Calculated properties

Q: What does r2SCAN + spin-orbit coupling give for 6R-plumbous iodide in R3̄m, No. 166?
A: The n_i at 900 K is 1.7e+15 per cm³.

Task: estimate the r2SCAN + spin-orbit coupling result for YSeS in Immm (remark: The undoped crystal's own electrons and holes change the coefficient by 10 μV/K or more up to 10¹⁸ per cm³ at 600 K and up to 10²⁰ at 900 K, and the second set's often at heavier doping and lower temperature too. Those values, of which some even have their sign reversed, hang on the gap, and on giving electrons and holes the same relaxation time. r2SCAN usually makes a gap too narrow. HSE06 gives these bands a gap of 1.24 eV).
Answer: n_i at 600 K 3.1e+17 per cm³ and n_i at 900 K 5e+18 per cm³

Q: What does HSE06 + spin-orbit coupling give for Ni₉Ti₂Zr in R3̄m, No. 166?
A: The n_i at 300 K is 1e+21 per cm³, the n_i at 600 K is 1.1e+21 per cm³ and the n_i at 900 K is 1.2e+21 per cm³.

Task: estimate the r2SCAN + spin-orbit coupling result for Ca₆GaN₅ in P6₃/mcm, No. 193 (remark: The undoped crystal's own electrons and holes change the coefficient by 10 μV/K or more up to 10¹⁹ per cm³ at 900 K, and the second set's often at heavier doping and lower temperature too. Those values, of which some even have their sign reversed, hang on the gap, and on giving electrons and holes the same relaxation time. r2SCAN usually makes a gap too narrow. HSE06 gives these bands a gap of 1.63 eV).
Answer: n_i at 600 K 5.2e+15 per cm³ and n_i at 900 K 3.4e+17 per cm³

Task: estimate the HSE06 + spin-orbit coupling result for ordered AlSb₀.₅P₀.₅ in P4̄m2, No. 115.
Answer: n_i at 600 K 7.7e+14 per cm³ and n_i at 900 K 5.3e+16 per cm³

Task: estimate the r2SCAN + spin-orbit coupling result for CuLaSe₂ in P2₁/c, No. 14.
Answer: n_i at 600 K 4.7e+14 per cm³ and n_i at 900 K 5.3e+16 per cm³

Q: What does r2SCAN + spin-orbit coupling give for α-PtO2 in P-3m1?
A: The n_i at 900 K is 2.9e+16 per cm³.

Task: estimate the HSE06 + spin-orbit coupling result for RhSiTe in P2₁/c, No. 14.
Answer: n_i at 600 K 7.8e+15 per cm³ and n_i at 900 K 4.5e+17 per cm³

Q: What does r2SCAN + spin-orbit coupling give for Au₂K₂P₂Se₆ in C2/m, No. 12 (remark: The undoped crystal's own electrons and holes change the coefficient by 10 μV/K or more up to 10¹⁸ per cm³ at 900 K, and the second set's often at heavier doping and lower temperature too. Those values hang on the gap, and on giving electrons and holes the same relaxation time. r2SCAN usually makes a gap too narrow. HSE06 gives these bands a gap of 1.74 eV)?
A: The n_i at 600 K is 5.6e+14 per cm³ and the n_i at 900 K is 6.2e+16 per cm³.

Task: estimate the r2SCAN + spin-orbit coupling result for Sr2Pb in Pnma (remark: The undoped crystal's own electrons and holes change the coefficient by 10 μV/K or more up to 10¹⁹ per cm³ at 600 K and up to 10²⁰ at 900 K, and the second set's often at heavier doping and lower temperature too. Those values, of which some even have their sign reversed, hang on the gap, and on giving electrons and holes the same relaxation time. r2SCAN usually makes a gap too narrow. HSE06 gives these bands a gap of 0.12 eV).
Answer: n_i at 300 K 1.4e+16 per cm³, n_i at 600 K 1.2e+18 per cm³ and n_i at 900 K 1e+19 per cm³

Task: estimate the HSE06 + spin-orbit coupling result for Ag₂GeS₂Se in Cmc2₁, No. 36.
Answer: n_i at 900 K 6.4e+15 per cm³

Q: What does HSE06 + spin-orbit coupling give for Ag₃S₄Sb in I4̄2m, No. 121?
A: The n_i at 600 K is 4.6e+14 per cm³ and the n_i at 900 K is 4.5e+16 per cm³.

Task: estimate the r2SCAN + spin-orbit coupling result for tungsten(IV) telluride in Pmn2₁, No. 31 (remark: The undoped crystal's own electrons and holes change the coefficient by 10 μV/K or more up to 10²⁰ per cm³ at 300 K, up to 10²¹ at 600 K and up to 10²¹ at 900 K, and the second set's often at heavier doping and lower temperature too. Those values, of which some even have their sign reversed, hang on the overlap, and on giving electrons and holes the same relaxation time. r2SCAN can close a real gap. HSE06 gives these bands no gap).
Answer: n_i at 300 K 8.1e+19 per cm³, n_i at 600 K 1.7e+20 per cm³ and n_i at 900 K 2.9e+20 per cm³

Task: estimate the r2SCAN + spin-orbit coupling result for ordered Cd₀.₁₂₅Zn₀.₈₇₅Se in F4̄3m, No. 216.
Answer: n_i at 900 K 1.5e+15 per cm³

Q: What does r2SCAN + spin-orbit coupling give for Mo2TeSe2S in P3m1 (remark: The undoped crystal's own electrons and holes change the coefficient by 10 μV/K or more up to 10²⁰ per cm³ at 300 K, up to 10²⁰ at 600 K and up to 10²¹ at 900 K, and the second set's often at heavier doping and lower temperature too. Those values hang on the overlap, and on giving electrons and holes the same relaxation time. r2SCAN can close a real gap. HSE06 gives these bands no gap)?
A: The n_i at 300 K is 6.5e+19 per cm³, the n_i at 600 K is 1.1e+20 per cm³ and the n_i at 900 K is 1.6e+20 per cm³.

Q: What does HSE06 hybrid DFT give for In7Te10 in R32?
A: The n_i at 900 K is 6.9e+15 per cm³.

Q: What does HSE06 + spin-orbit coupling give for CdHg₂SeTe₂ in Cmc2₁, No. 36?
A: The n_i at 300 K is 9.5e+15 per cm³, the n_i at 600 K is 3.7e+17 per cm³ and the n_i at 900 K is 1.7e+18 per cm³.

Q: What does HSE06 + spin-orbit coupling give for Se₅Te in C2, No. 5?
A: The n_i at 900 K is 3.1e+16 per cm³.

Q: What does HSE06 + spin-orbit coupling give for AgPSe in Pnma?
A: The n_i at 300 K is 7.2e+18 per cm³, the n_i at 600 K is 3.1e+19 per cm³ and the n_i at 900 K is 6.9e+19 per cm³.

Q: What does r2SCAN + spin-orbit coupling give for BNdPt₃ in P4mm, No. 99 (remark: The undoped crystal's own electrons and holes change the coefficient by 10 μV/K or more up to 10²¹ per cm³ at 300 K, up to 10²¹ at 600 K and up to 10²¹ at 900 K, and the second set's often at heavier doping and lower temperature too. Those values, of which some even have their sign reversed, hang on the overlap, and on giving electrons and holes the same relaxation time. r2SCAN can close a real gap. In the DFT code and without spin-orbit coupling, HSE06 gives these bands no gap)?
A: The n_i at 300 K is 1.9e+21 per cm³, the n_i at 600 K is 2e+21 per cm³ and the n_i at 900 K is 2e+21 per cm³.

Task: estimate the r2SCAN + spin-orbit coupling result for ordered In₀.₇₅Al₀.₂₅As in P4̄3m, No. 215 (remark: The undoped crystal's own electrons and holes change the coefficient by 10 μV/K or more up to 10¹⁸ per cm³ at 900 K, and the second set's often at heavier doping and lower temperature too. Those values hang on the gap, and on giving electrons and holes the same relaxation time. r2SCAN usually makes a gap too narrow. HSE06 gives these bands a gap of 0.93 eV).
Answer: n_i at 600 K 1.4e+16 per cm³ and n_i at 900 K 2.5e+17 per cm³

Q: What does HSE06 + spin-orbit coupling give for half-Heusler YPdBi in F-43m?
A: The n_i at 300 K is 2e+18 per cm³, the n_i at 600 K is 1.5e+19 per cm³ and the n_i at 900 K is 3.9e+19 per cm³.

Q: What does r2SCAN + spin-orbit coupling give for Ag2HgSnTeSe3 in Cm (remark: The undoped crystal's own electrons and holes change the coefficient by 10 μV/K or more up to 10¹⁹ per cm³ at 300 K, up to 10²⁰ at 600 K and up to 10²⁰ at 900 K, and the second set's often at heavier doping and lower temperature too. Those values, of which some even have their sign reversed, hang on the gap, and on giving electrons and holes the same relaxation time. r2SCAN can close a real gap. HSE06 gives these bands a gap of 0.23 eV)?
A: The n_i at 300 K is 2e+18 per cm³, the n_i at 600 K is 7.9e+18 per cm³ and the n_i at 900 K is 2e+19 per cm³.

Q: What does r2SCAN + spin-orbit coupling give for Cu₂Se₃SnTeZn in Cm, No. 8 (remark: The undoped crystal's own electrons and holes change the coefficient by 10 μV/K or more up to 10¹⁹ per cm³ at 300 K, up to 10²⁰ at 600 K and up to 10²⁰ at 900 K, and the second set's often at heavier doping and lower temperature too. Those values, of which some even have their sign reversed, hang on the overlap, and on giving electrons and holes the same relaxation time. r2SCAN can close a real gap. HSE06 gives these bands a gap of 0.48 eV)?
A: The n_i at 300 K is 5.6e+18 per cm³, the n_i at 600 K is 2e+19 per cm³ and the n_i at 900 K is 4.8e+19 per cm³.